[r2SCAN] aluminium arsenide (AlAs), Hᵢ, charge +1, atom: As with 1 H at 1.54 Å and 3 Al at 2.48 Å, 1.5 Å from the defect: ground-state partial charge on arsenic from Bader analysis = -1.06 e, Bader charge difference Δq of As (defective minus pristine crystal) = 0.93 e
[harmonic transition-state theory on RPBE//rev-vdW-DF2] SiHF* → SiF* + H* on the Si-terminated TaSi₂(10-12) surface: common logarithm of the rate constant of the back reaction in s⁻¹ per site, at 300 °C and unit coverages = 11.0
[transition-state theory on rev-vdW-DF2//r2SCAN+rVV10] amorphous Al2O3 with 7.2 OH per nm², reaction WCl5 → WCl4* + Cl*, 1.11 nm² cell, gas at 10 Pa (remark: this method missed its lab check on sticking probabilities; a higher saddle may lie on the way; an unconfirmed saddle; includes a surface proton's move; one patch of a glass that a learned potential made; other bonds change too; the adsorbed molecule has a nearly broken bond; the product can fall back, so it assumes a further step that takes 1 s; the product is barely a minimum; the slab has a lower form; with estimated vibrations): log10 of net reaction events per site per second at 150 °C, disregarding competing reactions = -5.8, log10 of net reaction events per site per second at 250 °C, disregarding competing reactions = -4.6, log10 of net reaction events per site per second at 350 °C, disregarding competing reactions = -4.0, log10 of net reaction events per site per second at 450 °C, disregarding competing reactions = -5.1
[harmonic transition-state theory on r2SCAN+rVV10//rev-vdW-DF2] the reaction Mo(C6H6)(CO)3* → Mo(CO)3* + C6H6* on Mo(110) (remark: the same calculation in rev-vdW-DF2 missed its lab check on barriers; it probably has a faster way to split; only an estimate, as no saddle converged): decadic logarithm of the forward rate coefficient in s⁻¹ at 200 °C = 2.4, decadic logarithm of the forward rate coefficient in s⁻¹ at 300 °C = 4.5, decadic logarithm of the forward rate coefficient in s⁻¹ at 400 °C = 5.9, common logarithm of the rate constant of the back reaction in s⁻¹ per site, at 300 °C and unit coverages = -5.1, log10 of the fraction of gas-phase collisions with the surface that lead to reaction at 300 °C = 0.0